First-principles data

monoclinic NiSiO3 (space group C2/c) was studied in DFT-r2SCAN, where its net magnetic moment equals 0.00 μB per atom.
Within DFT-r2SCAN, hexagonal Ni3Ge (space group P6_3/mmc) is found to have a net magnetic moment of 0.00 μB per atom.